TaN (P-6m2), free-standing 3.03 nm thick (0001) film, 21 atomic layers, both faces Ta-terminated, 300 K, current along [1-100]; PBEsol + non-self-consistent spin-orbit coupling on rescaled r2SCAN geometries (remark: not checked against measurements; functionals differ widely on its moments); ballistic conductance per unit width: 8.58 G₀/nm; ballistic conductance per unit area: 0.220 ×10¹⁵ S/m²; bulk-normalized ballistic conductance per area: 11.6; bulk-normalized conductivity (CRTA, same τ as bulk): 11.3
Sn-substituted Pca2₁ ZrO2, 6.25% of cation sites, film orientation (001), biaxial strain +2%, alloy model: one Zr30Sn2O64 SQS, domain state: single, tensor axes: 1 = long axis, 3 = P direction from the fluorite reference; r2SCAN+rVV10; electronic (clamped-ion) part of the piezoelectric coefficient e33: 0.58 C m⁻²; e33 (internal-strain contribution): -3.00 C m⁻²; clamped-ion C33: 407 GPa
rhombohedral LaAlO3 (R-3c), Mg on Al's site next to Si on Al's site, in its lowest form at each charge; DD-r2SCAN (remark: rough, as the host's stress is far from linear; not checked against measurements); V_rel (q = 0): 2.1 Å3; biaxial strain coefficient of the formation energy, (001) plane, tensile strain positive, charge state q = 0: -46 meV/%; strain derivative of the defect formation energy for uniaxial stress along [100] (tensile strain positive), charge state 0, minimum over defect orientations: -16 meV/%; maximum ∂E_form/∂ε over orientations, uniaxial tension along [100] with lateral relaxation, charge state 0: -1 meV/%
a rearranged form of bare C54-TiSi2(001), after adsorbing 7.7 N per nm², 1.57 nm² cell; r2SCAN+rVV10 (remark: a rebuilt layer, which a real surface needn't reach; from a provisional projection); mean ICOHP of the intact back bonds to Si, Ti before the modification (surface Si bonded to 1 N of the added atoms): -2.72 eV; mean ICOHP of the intact back bonds to Si, Ti after the modification (surface Si bonded to 1 N of the added atoms): -2.23 eV
F-terminated m-ZrO2(-111) (18.0 F nm⁻²), reaction Zr* + 4 F* + 2 Hacnac(g) → Zr vacancy + ZrF2(acnac)2(g) + 2 HF(g) (acnac = 4-iminopent-2-en-2-olate) at a top Zr atom (originally bonded to 6 F; already out on the surface, 6.4 Å from its lattice site), for a reconstructed variant of the surface, lateral cell area 1.33 nm²; r2SCAN+rVV10 (remark: this method missed its lab check on which materials etch; the surface has many rebuilt forms, and lower ones may exist; the surface is metastable, as it has a lower form); total reaction energy per atom removed: 2.45 eV
reaction SiH(SiH3)2-SiH3 + OH⁻ (Si-Si cleavage, aqueous, Si cluster model), associative pathway, 3 additional explicit waters, etchant concentration 1 mol/L; ωB97M-V/SMD//B3LYP-D4 (remark: this method missed its lab check); gas-phase electronic energy term in the Gibbs free energy barrier ΔG‡ at 25 °C: -84.8 kJ mol⁻¹; zero-point energy contribution to the Gibbs free energy of activation at 25 °C: 10.7 kJ mol⁻¹; thermal enthalpy contribution to ΔG‡ at 25 °C: -0.9 kJ mol⁻¹
reconstruction of clean monoclinic HfO2(001) in which 2 Cl were then put in place of O at 2.8 per nm², recoil ejection of HfCl from the surface, outward-normal kick to HfCl (3× Hf-O, 1× Hf-Cl surface bonds, Hf at −2.27 Å relative to the highest atom), 1.06 nm² cell area, 0 K, one trajectory, 12.06 eV recoil; r2SCAN molecular dynamics (remark: may be off, as the trajectory didn't conserve energy well); ΔE_pot at 238 fs: 8.50 eV
zinc-blende GaP (F-43m), Ga on P's site, charge +1, spin 3/2, about Td symmetry, nucleus: Ga with 3 P at 2.34 Å and 1 Ga at 2.54 Å, 2.54 Å from the atom with the most spin, mean of 4 alike; r2SCAN on HSE06 geometries (remark: the ground state is unsure); Voronoi spin population of the atom: 0.210 electrons
reaction [Pb(C2H3N3)(H2O)5]²⁺ + C2H3N3 ⇌ [Pb(C2H3N3)2(H2O)3]²⁺ + 2 H2O in aqueous solution, ligand, in any protonation state: 1,2,4-triazole; PBE0-D3(BJ)/SMD//B3LYP-D4 with 12 explicit outer waters (remark: the same calculation in ωB97M-V/SMD missed its lab check; the method's mean absolute error on like measurements is 3.3 log units); log10 K_assoc at T = 25 °C: 0.8
NaCl (#225), under uniaxial tension along [111], all other stress components relaxed; r²SCAN (remark: past the first instability in r2SCAN); volume change at 37.5% tensile strain: 30.7 %; volume change at 40% tensile strain: 34.0 %; volume change at 42.5% tensile strain: 37.4 %; volume change at 45% tensile strain: 41.2 %; volume change at 47.5% tensile strain: 45.3 %; volume change at 50% tensile strain: 49.4 %
gas-phase formation of CoCl(CO)3 and SiCl3CH2CHCH2 from Co(CH2CHCH2)(CO)3 and SiCl4 via ligand exchange; transition-state theory with Eckart tunneling on PW6B95-D3(BJ)//ωB97X-D3(BJ) (remark: not checked against measurements; needs a change of spin, so may be far slower; another path, which needs no crossing of spins, may set the rate); log10 k_HPL (triplet pathway, T = 100 °C, k in cm³/molecule/s): -31.1; log10 k_HPL (triplet pathway, T = 200 °C, k in cm³/molecule/s): -27.3; log10 k_HPL (triplet pathway, T = 300 °C, k in cm³/molecule/s): -24.9; log10 k_HPL (triplet pathway, T = 400 °C, k in cm³/molecule/s): -23.1
adsorbate-free Ir(111), band of the antisymmetric C-H stretch of CH3 bonded to Pt (4 modes per cell) at the reacting site after the step Pt(MeCp)Me3 → Pt(MeCp)Me2* + Me*, 1.0 nm² supercell; GGA-PBEsol (remark: other bonds also changed, which the equation doesn't show; the product may have lower forms); ⟨d⟩ of the stretching bonds: 1.102 Å
GaN(1-100) with an overlayer of SiO2, O atom (bonded to 2 Si at 1.62 Å with an angle of 142°; 4.8 Å from the defect's centre; 4.1 Å into the amorphous SiO2 from the interface) at an O vacancy (charge 0; 5.5 Å into the amorphous SiO2 from the interface) in a stack; r2SCAN ΔSCF on HSE06 geometries (remark: atoms' shifts narrowly missed their lab check; one small model of the interface); ΔE_B(O 1s) relative to the same atom in the defect-free system: -0.03 eV
4H-SiC (#186), complex formed by substitutional Mg on the Si site and substitutional O on the C site (Mg(Si)–O(C)), ground-state structure at each charge state q; r²SCAN (remark: not checked against measurements); acceptor ionization energy (-/0): 2.49 eV; pressure coefficient of the (0/-1) charge transition level with respect to the valence band edge: 19 meV/GPa; rate of change with pressure of E_C − E_T for the (0/-1) level: -16 meV/GPa
clean (111) facet of bixbyite-structured In2O3, O atom (bonded to H and C, and to In of the surface; donating an H bond to O) of intact adsorbed hexafluoroacetylacetone (enol), surface concentration Γ = 0.56 nm⁻²; HSE06 ΔSCF on r2SCAN+rVV10 geometries (remark: its lab check passed, but had no case like this); O 1s BE (vs. E_vac of the adsorbate-free surface, one-point calibration to experiment): 538.04 eV; oxygen 1s core-electron binding energy shift (ΔCEBE) from the same level in the substrate: 3.13 eV
GaN, complex formed by substitutional Be on the Ga site and a Ga vacancy (Be(Ga)–V(Ga)), spin-polarized, total moment 3 μB at charge state -1 and 2 μB at charge state -2, not the lowest-energy structure but a metastable one at charge state -2; r²SCAN (remark: the spin is unsure; such energies were too low in their lab check); photon energy of vertical emission on electron capture at charge -1, if radiative: 0.76 eV; vertical photoionisation energy for electron release from charge state -2: 1.48 eV; E_em^vert (h⁺ capture, initial q = -2): 0.89 eV; Franck-Condon photoionization energy for hole release from charge -1: 1.61 eV
gaseous NbCl5(SMe2)⁺, doublet, in loosely held pieces, cation of: pentachloro(dimethyl sulfide)niobium; ωB97X-D3(BJ) (remark: DFT may falsely share the charge between the ion's pieces); ZPE correction: 2.291 eV
gaseous CuCl(NCMe)⁻, doublet, rearranged, anion of: (acetonitrile)chlorocopper; ωB97X-D3(BJ); ZPE correction: 1.252 eV; lowest normal-mode frequency (harmonic): 70 cm^-1; highest ν_harm: 3114 cm^-1
zinc-blende BN, complex formed by substitutional C on the B site and substitutional C on the N site (C(B)–C(N)), charge 0, C3v symmetry, atom: one of the defect's two C, with 1 C and 3 B as neighbours; r²SCAN; ω_E (stiffest axis, all other atoms clamped): 1009 cm^-1; second-highest vibrational wavenumber from the single-atom partial Hessian (all other atoms frozen): 1007 cm^-1; ν̃_E (softest axis, all other atoms fixed): 1005 cm^-1
an extra Sc atom in organosilicate glass (SiCOH) with two methyl groups to three Si, Fermi level at mid-gap; HSE06 on r2SCAN geometries (remark: not checked against measurements; the glass is a bond-switching model; a higher charge may be more stable); preferred charge state: 1 e
gaseous Ru(C6H6), name: (benzene)ruthenium; G0W0@ωB97X-D3(BJ)//ωB97X-D3(BJ) (remark: not checked against measurements); binding energy of the occupied level numbered 7 from the HOMO, degenerate sets counted once: 10.5 eV; binding energy of the occupied level numbered 8 from the HOMO, degenerate sets counted once: 12.3 eV; binding energy of the occupied level numbered 9 from the HOMO, degenerate sets counted once: 12.7 eV; binding energy of the occupied level numbered 10 from the HOMO, degenerate sets counted once: 14.7 eV; binding energy of the occupied level numbered 11 from the HOMO, degenerate sets counted once: 14.8 eV; binding energy of the occupied level numbered 12 from the HOMO, degenerate sets counted once: 15.9 eV
Mo(110)/a-Al2O3/Mo(110), Al atom (bonded to 2 O at 1.88 Å and 4 Mo at 2.66 to 3.09 Å; 2.2 Å into the amorphous Al2O3 from the electrode's outer plane) in a stack; LAK ΔSCF on r2SCAN geometries (remark: atoms' shifts narrowly missed their lab check; one small model of the interface; the stack has a lower, rebuilt form; the shift's zero is unsure by a few tenths of an eV; the frozen core made Al's shifts 12% off in test molecules); Al 2p core-level shift with respect to the mean binding energy in a-Al2O3 3–5.5 Å from the metal: -1.55 eV
a-InZnO (In:Zn = 5:1), O atom (bonded to 4 In; 3.32 Å from the defect) at interstitial H (charge +1; as a hydroxyl; nearest metals In at 2.5 Å, In at 2.6 Å, In at 2.7 Å, In at 2.8 Å and In at 3.2 Å); r²SCAN (remark: not checked against measurements; a learned potential made the glass; without the cell's charged background, about 0.2 eV higher per unit of positive charge; with the core hole its sign may differ); O 1s BE shift (initial state only) vs. mean O BE of the defect-free film: 0.08 eV; O 1s BE shift (initial state only, same atom, defective minus pristine): 0.13 eV
O vacancy occupied by a single H atom in amorphous In-W-Zn-O (In:W:Zn = 3:1:2), mean over sites, E_F = E_c, versus ½O2 and ½H2; HISS (remark: a learned potential made the glass; not checked against measurements; single trapped electrons weren't searched, and may be lower in hybrids); E_form, charge state +1: 3.97 eV